Simulation summary

* BrFRb (space group I4/mmm): PET-MAD-S 1.6+D3(BJ) (machine-learned potential) elastic constant C44 4.84 GPa, Poisson's ratio (Hill average) 0.320, longitudinal speed of sound in a polycrystal 3.114 km/s, transverse speed of sound in a polycrystal 1.602 km/s, elastic Debye temperature 180.0 K
* As₂GaH₂InRb₂ (space group P3m1), 2/2 superlattice: hybrid DFT (HSE06) volume 25 Å³/atom
* intermetallic Ta₂W (space group P4/mmm): MS-B86bl density of states within about 0.4 eV of the Fermi level 0.924 states/eV per atom
* hafnium silicide Hf₃Si (space group Pm3̄n): MACE-MPA-0 (machine-learned potential) volume 19 Å³/atom
* Co₂GeNb₂Si (space group P2₁/m), 2/2 superlattice: DFT (r2SCAN) formation energy -0.6 eV/atom
* cerium tin oxide CeSnO₄ (space group P4/nmm), 2/2 superlattice: hybrid DFT (HSE06) volume 12 Å³/atom
* Ca₂Mg₄S₃Se₃ (space group P2/m), 1/1 superlattice: hybrid DFT (HSE06) formation energy -1.7 eV/atom
* AsPSnZn (space group I2₁2₁2₁), 1/1 superlattice: hybrid DFT (HSE06) theoretical band gap 1.2 eV